{"formula": "Cu2HgSnTe4", "sg": "Ama2", "xc": "r²SCAN", "formation energy [eV/atom]": -0.18}
{"formula": "V4N3", "sg": "I4/mmm", "xc": "MS-B86bl", "formation energy [eV/atom]": -0.90}
{"formula": "ZrCo2Sb", "sg": "P63/mmc", "xc": "PET-OMat-S (machine-learned potential)", "formation energy [eV/atom]": -0.39}
{"formula": "Sc3PtGa5", "sg": "P-62m", "xc": "PBEsol", "formation energy [eV/atom]": -0.83}
{"formula": "BaPb2", "sg": "P-3m1", "xc": "r²SCAN", "formation energy [eV/atom]": -0.66}
{"formula": "ZrPt2SSe5", "sg": "P3m1", "xc": "r²SCAN+D3(BJ)", "formation energy [eV/atom]": -0.87}
{"formula": "AlTi4W5", "sg": "P4/mmm", "xc": "TM", "formation energy [eV/atom]": 0.09}
{"formula": "TiPtSe2Te2", "sg": "Cm", "xc": "r²SCAN+rVV10", "formation energy [eV/atom]": -0.75}
{"formula": "InGa2BP4", "sg": "Imm2", "xc": "PBEsol", "formation energy [eV/atom]": -0.14}
{"formula": "Au5Cd", "sg": "P-62m", "xc": "LDA", "formation energy [eV/atom]": -0.09}
{"formula": "CuGeSiP3", "sg": "Cm", "xc": "OFR2", "remark": "doubtful: it includes the strain energy of another functional's geometry", "formation energy [eV/atom]": -0.12}
{"formula": "TlGaF6", "sg": "R-3", "xc": "RPA@r²SCAN", "formation energy [eV/atom]": -2.32}